r2SCAN predicts that a (001)-oriented surface of PbBi6O12 [P-1, #2] has a surface energy σ of 0.24 J m-2.
Boltzmann equation in r2SCAN gives Ra6ThO8 [Fm-3m] (temperature: 300) a mean phonon Γ/ω (r2SCAN, 300 K) of 8.4 %.
r2SCAN gives orthorhombic CuSe2 an ωp,mid/ωp,max (principal values) of 0.91, a solar absorption efficiency of a flat surface of 51 %, a LSPR quality factor −ε′/ε″ (λ = 1064 nm) of 0.99, an optical reflectivity at a wavelength of 1064 nm of 67 % and a reflectance difference between polarizations at 1064 nm of 16 points.
r2SCAN+rVV10 predicts that a (510)-oriented surface of SnSb2 [Cmmm, #65] has a surface energy σ of 0.53 J m-2.